r2SCAN+rVV10 gives wurtzite Zn0.67Mg0.33O with Ga on 8.33% of the cation sites and compensating vacancies on 4.17% of the cation sites (stress-free, one quasi-random Zn26Mg16Ga4O48 cell, uniform polarization reversal through the layered hexagonal structure) (remark: this method missed its lab check; real films switch at far lower fields) an intrinsic coercive field from the maximum slope of the switching path, forward of 5.7 MV/cm and an intrinsic coercive field for backward switching, from the steepest slope of the energy path of 4.0 MV/cm.